| crystal | space group | case | theory | remark | result |
|---|---|---|---|---|---|
| gas-phase dissociative ionization e⁻ + Se(vinyl)Cl → Se(vinyl)⁺ (rearranged) + Cl + 2 e⁻ | - | - | ωB97M-V//ωB97X-D3(BJ) | not checked against measurements; a ground state's spin is unsure | thermochemical threshold energy at 0 K 11.08 eV |
| orthorhombic B2LaOs2 | Fddd, No. 70 | r2SCAN structure, axes a < b < c | r2SCAN with spin–orbit coupling | - | mean Fermi velocity 3.94 ×10⁵ m/s |
| monoclinic Al3N4Y | Cm, No. 8 | Na substituting for Al, an ordered alloy, on the 2a site with 4 N neighbours at a mean 1.95 Å | DD-RSH-CAM | - | transition level above valence band (0/-1) 1.54 eV; transition level below conduction band (0/-1) 2.73 eV; transition level above valence band (-1/-2) 1.87 eV; transition level below conduction band (-1/-2) 2.40 eV |
| the gas-phase dissociation Sn(CH2SiMe3)Cl3 → SnCl3 + CH2SiMe3 | - | - | ωB97M-V//ωB97X-D3(BJ) | not checked against measurements | bond dissociation energy at 0 K 3.03 eV |
| hexagonal Ga4Nb5 | P6_3/mcm, No. 193 | r2SCAN structure | PBEsol + Boltzmann transport with a constant relaxation time | the same calculation in r2SCAN missed its lab check on Hall coefficients for a constant mean free path; the mean Hall coefficient's sign depends on the scattering that is assumed | ordinary weak-field Hall coefficient at 295 K (negative if electron-like) (field along a) 0.824 ×10⁻¹⁰ m³/C; ordinary weak-field Hall coefficient at 295 K (negative if electron-like) (field along c) -9.39 ×10⁻¹⁰ m³/C; ordinary weak-field Hall coefficient at 295 K (negative if electron-like) (averaged over directions) -2.58 ×10⁻¹⁰ m³/C |
| adsorbed AlF on Rh(111) | - | - | rev-vdW-DF2 | this method missed its lab check | adsorption energy (negative if bound) -3.17 eV; formation energy (against Al(s), HF(g) and H2(g)) -3.12 eV |
| atomic N adsorbed on hydroxylated β-Ga2O3(010), with 5.8 terminal OH and 5.8 bridging OH per nm² | - | coverage 0.73 per nm² | rev-vdW-DF2//r2SCAN+rVV10 | not checked against measurements; at best metastable, as a reacted form is lower in r2SCAN+rVV10; a bond of the surface opens | adsorption energy (negative if bound) -1.56 eV; adsorption energy (against half a free N2 molecule) 3.60 eV |
| amorphous InGaZnO4 of low density (5.53 g/cm³) | - | Ga atom (bonded to 4 O; 3.30 Å from the defect) at an O vacancy holding two H (charge 0; as two H on metals; the missing O was bonded to 1 In, 1 Ga and 1 Zn; nearest metals Zn at 2.6 Å, In at 2.6 Å, Ga at 2.7 Å, Zn at 2.9 Å and Zn at 3.2 Å) | LAK on r2SCAN geometries | such values missed their lab check; a learned potential made the glass; the sign means little, as η is near 1 | quadrupole coupling C_Q of ⁷¹Ga 15.2 MHz |
| α-cristobalite SiO2(101) with 4.9 single silanols per nm² | - | reaction O-H* + ZrCl4 → O-ZrCl3* + HCl (first ligand exchange), 1.63 nm² cell | transition-state theory on r2SCAN+rVV10 | this method missed its lab check on barriers; a lower path may exist; the saddle may be that of another motion | log10 of the rate constant of crossing the barrier in s⁻¹ (from the adsorbed state, 100 °C) 5.8; log10 of the rate constant of crossing the barrier in s⁻¹ (from the adsorbed state, 200 °C) 7.5; log10 of the rate constant of crossing the barrier in s⁻¹ (from the adsorbed state, 300 °C) 8.6; log10 of the rate constant of crossing the barrier in s⁻¹ (from the adsorbed state, 400 °C) 9.4 |
| face-centered cubic aluminum | - | Ag-vacancy complex, in the lowest form on its migration path | PBEsol | this method missed its lab check | lowest principal value of the elastic dipole (positive if it expands the crystal) -3.1 eV; middle principal value of the elastic dipole (positive if it expands the crystal) -2.4 eV; highest principal value of the elastic dipole (positive if it expands the crystal) -2.2 eV |
| bare C54-TiSi2(001) | - | surface Ti atom (bonded to H and 8 Si, and to As of the adsorbate; level with the adsorbate-free surface's top heavy atom) beside reacted AsH3 (split into AsH2 (on Si and Ti) and H (on Si and Ti)), coverage 0.64 per nm² | r2SCAN ΔSCF on r2SCAN+rVV10 geometries | its lab check passed, but had no case like this; the thin slab distorts; the surface is metastable, as it has a lower form; other products may be lower | core-level Ti 2p3/2 binding-energy shift (relative to the substrate's own line) 0.58 eV; initial-state part of the Ti 2p3/2 shift (relative to the substrate's own line) 0.92 eV; final-state (screening) part of the Ti 2p3/2 shift (relative to the substrate's own line) -0.34 eV |
| non-crystalline In–Ga–Zn oxide with [In]:[Ga]:[Zn] = 2:1:2 | - | O atom (bonded to 2 In, 1 Ga and 1 Zn at 1.97 to 2.18 Å), defect-free, quenched sample 3 | r2SCAN | such values missed their lab check; a learned potential made the glass; the sign means little, as η is near 1 | quadrupole coupling C_Q of ¹⁷O 2.07 MHz; field-gradient asymmetry η 1 |
| tetragonal molybdenum disilicide(101) | I4/mmm, No. 139 | outer planes as cut: Si/Mo/Si/Si at depths of 0.0/1.0/2.0/3.0 Å, axes: 3.2 × 3.2 × 7.9 Å | rev-vdW-DF2 | not checked against measurements | surface energy 2.39 J/m² |
| an O vacancy in amorphous In-Zn oxide (In:Zn = 2:1) | - | 168-atom sample no. 7, Fermi level at the conduction band minimum, against ½O2 | DD-PBE0 | a learned potential made the glass; not checked against measurements; corrected for the glass's own relaxation | lowest formation energy plus long-range migration barrier (charge +2) 3.15 eV |
| clean (010) surface of orthorhombic NiSi (Pnma, b < a and b < c) | - | inhibitor layer of butanethiol (bound by BuSH → C4H9S* + H*), 1.13 nm² cell | rev-vdW-DF2//r2SCAN+rVV10 | r2SCAN+rVV10 missed its lab check on layers' densities and losses; the slab has a lower form | saturation coverage (until sites run out or further molecules gain over 1.6 eV less than the first) 4.4 molecules per nm² |
| NH2⁻ + Te(NH2) fragmentation channel in DEA to gaseous Te(NH2)2 | - | - | PBE0-D3(BJ)//ωB97X-D3(BJ) | not checked against measurements | thermochemical threshold energy at 0 K 1.70 eV |
| cubic nickel monoaluminide | Pm-3m, No. 221 | Mn substituting for Al, rich limits set by the pure elements or spontaneous vacancies, ignoring other compounds | r2SCAN | not checked against measurements | solution energy (Ni-rich, Mn from bulk Mn) -0.55 eV; solution energy (Al-rich, Mn from bulk Mn) 0.51 eV |
| gas-phase dissociation GeCl2(SMe2)⁺ → GeCl(SMe2) + Cl⁺ | - | - | ωB97M-V//ωB97X-D3(BJ) | not checked against measurements | dissociation energy at 0 K 8.64 eV |
| non-crystalline In–Ga–Zn oxide with [In]:[Ga]:[Zn] = 1:1:2 | - | O atom (bonded to 1 In, 1 Ga and 2 Zn; 3.73 Å from the defect) at an O vacancy holding two H (charge 0; as two H on metals; the missing O was bonded to 1 In and 3 Zn; nearest metals Zn at 1.8 Å, In at 2.1 Å, Zn at 2.1 Å, Zn at 2.6 Å and Zn at 3.5 Å) | r2SCAN | not checked against measurements; a learned potential made the glass; with the core hole its sign may differ | initial-state O 1s binding-energy shift (relative to its element's mean in the defect-free film) 0.26 eV; initial-state O 1s binding-energy shift (relative to the same atom without the defect) 0.17 eV |
| initially bare anatase TiO2(101), after adsorbing 1.7 HBr per nm² | - | removal of one surface atom as H2O(g), 1.16 nm² cell | HSE06//r2SCAN+rVV10 | not checked against measurements; an upper bound | removal energy (at the easiest site found, with any ligands taken from the surface) 2.03 eV |
| clean (110) surface of molybdenum | - | bis(ethylcyclopentadienyl)ruthenium adsorbed on a full inhibitor layer of ethanol (bound by EtOH → C2H5O* + ½ H2; 5.9 per nm²), less one molecule per cell,, 1.54 nm² cell, gas at 10 Pa | transition-state theory on r2SCAN+rVV10 | not checked against measurements; the reference layer relaxed to a lower form; with estimated vibrations | log10 of the equilibrium fractional coverage by the intact molecule, ignoring reactions (250 °C) -8.2 |
| tetragonal tungsten disilicide | I4/mmm, No. 139 | oxygen atoms inserted at random interstitial positions, 12.2 per 100 lattice sites | PBEsol | - | density 9.32 g/cm³; volume change from the perfect crystal with as many sites (uncertain by 0.5 points or more) 9.3 % |
| aqueous [Ni(OH)3(H2O)3] | - | octahedral, doublet | ωB97M-V/SMD//B3LYP-D4 with no outer waters | - | HOMO energy -10.054 eV; LUMO energy (may be a diffuse state) -1.207 eV; continuum solvation energy -157.1 kJ/mol; dipole moment 6.75 D |
| bare TiN(100) | - | C atom (in C6H18HfN3; bonded to 3 H and N; one of 6 alike) of the adsorbed product of the step Hf(NMe2)4 → Hf(NMe2)3* + NMe2*, coverage 0.86 per nm² | r2SCAN ΔSCF on r2SCAN+rVV10 geometries | not checked against measurements; the program warned about the relaxation's electronic state; the product may have lower forms | initial-state part of the C 1s shift (relative to C bonded to 3 H and N in gaseous Hf(NMe2)4, after adding the adsorbate-free surface's work function) 0.48 eV |